{"compound": "Hf2ZrPt3Al3", "space_group": "Amm2", "method": "PBEsol+SOC", "remark": "doubtful: the cell and its end members may not have kept one structure", "energy of mixing from HfPtAl and ZrPtAl in the P-62m structure [meV/atom]": -0.694}